Simulation summary

1. La3BiS6 (R-3, no. 148): r2SCAN+rVV10 magnetic moment 0.0 μB/atom